Calculated properties

| compound | symmetry | theory | formation energy [eV/atom] |
|---|---|---|---|
| Eu2Cu6P5 | I4/mmm | r2SCAN | -0.59 |
| Rh8Pd | I4/mmm | r2SCAN | 0.04 |
| In7IrTaO8 | F-43m | r2SCAN | -1.66 |
| C6H4Cu2N2S2 | Ama2 | r2SCAN+rVV10 | 0.04 |
| ScPt3Si2 | C2/m | r2SCAN | -1.01 |
| InSn | P4/mmm | r2SCAN | 0.12 |
| La2Co3 | Immm | r2SCAN | -0.02 |
| YSc2IrO8 | Cmmm | r2SCAN | -2.56 |
| Pd3AgAu3 | P6_3/m | r2SCAN | -0.08 |
| Rh2ZnGe | Fm-3m | r2SCAN | -0.52 |
| RbNaTlSb | R3m | r2SCAN+rVV10 | -0.41 |
| Sc3IrPd2 | P4/mmm | r2SCAN | -0.98 |
| CaCo2Sn2 | C2/m | r2SCAN | -0.11 |
| Sr3ZnIn2 | Cmmm | r2SCAN | -0.41 |
| Tl3TbAs2O6 | P-3m1 | r2SCAN | -1.70 |
| Na4Br3Cl | Pm-3m | r2SCAN+rVV10 | -1.88 |
| Li4CuOsO6 | C2 | r2SCAN | -1.64 |
| Ba2CeCu2S5 | C2/m | r2SCAN | -1.77 |
| KTlSe | P2_1/m | r2SCAN+rVV10 | -0.88 |
| UGeI6 | C2/m | r2SCAN+rVV10 | -0.75 |
| Sc2Pd4Al3 | Cmce | r2SCAN | -0.90 |
| Sc4C2O | R-3m | r2SCAN | -1.45 |
| Nb12Ge3As | Pmmm | r2SCAN | -0.36 |
| Sc3Nb2WC6 | C2/m | r2SCAN | -0.67 |